## atomic H adsorbate on the Ru(10-11) slab, 10 H adatoms per cell (15.1 nm⁻²), the most weakly bound one in its preferred site while the rest remain adsorbed
rev-vdW-DF2 results
maximum displacement d_max of any host atom in response to all H in the supercell: 0.06 angstrom
substrate deformation energy per supercell caused by all its H atoms: 0.17 eV

## B absorbed interstitially just beneath the RuAl(110) surface with Al/Ru termination, 1.3 B/nm², most stable site at a depth of 2.15–4.3 Å
rev-vdW-DF2 results
Δr_max (host atoms): 0.62 angstrom
energy cost of distorting the host lattice: 1.55 eV

## the transition state for diffusion of O into the Si/Ti-terminated TiSi(210) surface, axes b < c < a, the most weakly bound atom of an adsorbed layer of 10.3 O atoms/nm² (10 per cell), with the others left on the surface, between its most stable site on the surface and that up to 2.15 Å deep
rev-vdW-DF2 results
maximum displacement d_max of any host atom in response to all O in the supercell: 1.59 angstrom
substrate deformation energy per supercell caused by all its O atoms: 5.80 eV